DFT (r2SCAN) gives Si substituting for Sc at the Σ11 (113)[1-10] symmetric tilt grain boundary in L12 Al3Sc (substituting for Sc 2.6 Å from the boundary plane, one solute atom per 1.11 nm²) (remark: not checked against measurements) a segregation energy E_seg (zero: solute substituting in bulk Al3Sc, negative: bound) of -0.36 eV.